Simulation summary

| formula | case | theory | remark | conduction band minimum below the vacuum level [eV] |
|---|---|---|---|---|
| MoTe2 | two-dimensional crystal | optB86b-vdW | - | 3.95 |
| CdBr2 | two-dimensional crystal, bilayer, parallel stacking, Br over Cd | r2SCAN+D3(BJ) | - | 3.83 |
| GeBi2Te4 | two-dimensional crystal | DFT-HSE06 | doubtful | 4.15 |
| WS2 | two-dimensional crystal, bilayer, 0° twist, S atop S | SCAN | - | 3.95 |
| TiSe2 | two-dimensional crystal, bilayer, 0° twist, Se atop Se | DFT-HSE06 | - | 5.36 |
| GeC | sheet | DFT-HSE06 | - | 2.38 |
| PbSb2Te4 | two-dimensional crystal | rev-vdW-DF2 | - | 4.50 |
| PtSe2 | two-dimensional crystal, two monolayers stacked with a 180° twist, selenium above deeper-lying selenium | r2SCAN+rVV10 | doubtful | 4.58 |
| WTe2 | two-dimensional crystal, bilayer, one layer rotated by 180°, Te at the hollow site | DFT-HSE06 | - | 3.41 |
| InS | sheet | PBE+D3(BJ) | - | 4.52 |
| CdCl2 | two-dimensional crystal, bilayer, one layer rotated by 180°, Cl directly above Cl | HSE03 | - | 3.79 |
| Hf2N2IBr | two-dimensional crystal, bilayer, parallel stacking, I over Br | AM05 | doubtful | 4.81 |
| BiSbS3 | two-dimensional crystal, bilayer, one layer rotated by 180°, S directly above S | revPBE+D3(BJ) | doubtful | 5.16 |
| InGaSeTe | sheet, two layers, parallel, Te over In | optB88-vdW | doubtful | 4.94 |
| InScSTe2 | two-dimensional crystal, two monolayers stacked with a 180° twist, sulfur above deeper-lying tellurium | HSEsol | doubtful | 4.69 |
| BiSbSe2Te | two-dimensional crystal, bilayer, 0° twist, Se atop Se | r2SCAN+D3(BJ) | - | 4.65 |
| InGaTe2 | two-dimensional crystal | PBE+D3(BJ) | doubtful | 3.88 |
| WSe2 | sheet, two layers, turned 180°, Se over Se | PW91 | - | 3.54 |
| Ga2SeS | sheet, two layers, turned 180°, S over a hollow | PBE+D3+SOC | doubtful | 3.73 |
| ZrS2 | sheet | PBE+D3(BJ) | - | 5.30 |
| SnSb2Te4 | two-dimensional crystal, bilayer, parallel stacking, Te over Sb | HSE06@PBE | - | 4.10 |
| In2SeS | sheet, two layers, turned 180°, Se over In | r2SCAN+rVV10 | doubtful | 4.67 |
| WSeTe | two-dimensional crystal, 2L, θ = 0°, Te-over-hollow registry | vdW-DF | doubtful | 4.71 |
| MoSTe | two-dimensional crystal | r2SCAN+rVV10 | doubtful | 4.93 |
| Bi2SeTe2 | two-dimensional crystal, bilayer, parallel stacking, Te over Bi | PBE+D3(BJ) | - | 4.49 |
| BiSbTe3 | two-dimensional crystal, bilayer, 0° twist, Te atop Te | PBE+D3(BJ) | doubtful | 4.24 |
| MnBi2Te4 | two-dimensional crystal, bilayer, 0° twist, Te over deeper-lying Te | vdW-DF-cx | - | 3.93 |
| InGaSSe | two-dimensional crystal, bilayer, one layer rotated by 180°, Se directly above In | PBE+rVV10L | doubtful | 4.96 |
| MoS2 | two-dimensional crystal, bilayer, one layer rotated by 180°, S directly above S | DFT-r2SCAN | - | 4.20 |
| SnS2 | two-dimensional crystal, bilayer, parallel stacking, S over Sn | r2SCAN+D3(BJ) | - | 5.31 |
| Al2SeS | two-dimensional crystal, 2L, θ = 0°, Se-over-hollow registry | PW91 | doubtful | 4.17 |
| MgI2 | two-dimensional crystal, bilayer, 0° twist, I over deeper-lying I | PBE+D3(BJ) | - | 2.74 |